Hf2ZrCo2Si3 (Cmcm, #63) by r2SCAN → incompressibility 173 GPa
ordered Ba0.5Ca0.5Br2 (P2/c, #13) by r2SCAN+rVV10 → incompressibility 26 GPa
V6O13 (C2/m) by r2SCAN+U → incompressibility 177 GPa
CaAg2SnS4 (P-42m, #111) by r2SCAN → incompressibility 50 GPa